We ran r2SCAN on monoclinic K2Ag(SeO4)2 [C2/m] and found that its largest atomic moment is 0.45 μB, its magnetisation is 0.00 T and its lead of parallel spins over the best other order is -34 meV per magnetic atom.

When tetragonal Li2Mn2O3 [I4/mmm] is calculated with r2SCAN (remark: the magnetic order is undecided), the largest atomic moment is 3.33 μB, the magnetisation is 0.00 T, the size of the spin polarisation at Fermi level is 0.0 % and the lead of parallel spins over the best other order is -4 meV per magnetic atom.

When rhombohedral Ac4NiMn3O12 [R-3] is calculated with r²SCAN+U, the largest atomic moment is 3.79 μB, the magnetisation is 0.61 T and the lead of parallel spins over the best other order is 26 meV per magnetic atom.

When orthorhombic Cs5GdTe4 [Pmmn] is calculated with PBE, the largest atomic moment is 6.96 μB, the magnetisation is 0.13 T and the lead of parallel spins over the best other order is 0.0 meV per magnetic atom.

When monoclinic NaLiMnO3 [C2/m] is calculated with r2SCAN, the largest atomic moment is 2.51 μB, the magnetisation is 0.00 T and the lead of parallel spins over the best other order is -5 meV per magnetic atom.

We ran r²SCAN+U on rhombohedral CoReF6 [R-3] and found that its largest atomic moment is 2.63 μB, its magnetisation is 0.00 T and its lead of parallel spins over the best other order is -42 meV per magnetic atom.

When Mn4CuAl3 [I4/mmm] is calculated with r2SCAN, the largest atomic moment is 3.13 μB, the magnetisation is 1.32 T, the size of the spin polarisation at Fermi level is 53 % and the lead of parallel spins over the best other order is 18.5 meV per magnetic atom.

We ran r²SCAN+rVV10 on rhombohedral Ti6HCl12 [R-3] (remark: the magnetic order is undecided) and found that its largest atomic moment is 0.34 μB and its magnetisation is 0.03 T.

We ran r²SCAN+U on tetragonal LiV4O5 [I4/m] and found that its largest atomic moment is 2.00 μB, its magnetisation is 0.00 T, its size of the spin polarisation at Fermi level is 0.0 % and its lead of parallel spins over the best other order is -234 meV per magnetic atom.

We ran r²SCAN+rVV10 on Cs2CuF4 [P21/c] and found that its largest atomic moment is 0.73 μB, its magnetisation is 0.00 T and its lead of parallel spins over the best other order is 0.0 meV per magnetic atom.

When tetragonal Fe2O3 [I-4m2] is calculated with PBE, the largest atomic moment is 3.02 μB, the magnetisation is 0.00 T and the lead of parallel spins over the best other order is -472 meV per magnetic atom. Measurements on Fe2O3 (α, R-3c) find an ordered moment of 4.9 μB (for Fe, 4.2 K). Measurements on Fe2O3 (γ) find a saturation magnetisation of 0.52 T (298 K).

When rhombohedral Gd4ScN5 [R-3m] is calculated with r2SCAN (remark: the magnetic order is undecided), the largest atomic moment is 6.92 μB, the magnetisation is 2.24 T, the size of the spin polarisation at Fermi level is 100 % and the lead of parallel spins over the best other order is 1 meV per magnetic atom.

When NiTi3N4 [P21/m] is calculated with r2SCAN (remark: the magnetic order is undecided), the largest atomic moment is 0.77 μB, the magnetisation is 0.00 T, the size of the spin polarisation at Fermi level is 0.0 % and the lead of parallel spins over the best other order is -2 meV per magnetic atom.

When hexagonal Mn4PbBi3 [P6_3/mmc] is calculated with r2SCAN, the largest atomic moment is 4.11 μB, the magnetisation is 0.92 T, the size of the spin polarisation at Fermi level is 31 % and the lead of parallel spins over the best other order is 134 meV per magnetic atom.

We ran r²SCANh on monoclinic TiBO3 [C2/c] and found that its largest atomic moment is 0.74 μB, its magnetisation is 0.25 T and its lead of parallel spins over the best other order is 0.0 meV per magnetic atom.

When TiWFeB2 [Cmmm] is calculated with r2SCAN, the largest atomic moment is 2.16 μB, the magnetisation is 0.00 T, the size of the spin polarisation at Fermi level is 0.0 % and the lead of parallel spins over the best other order is -32.7 meV per magnetic atom.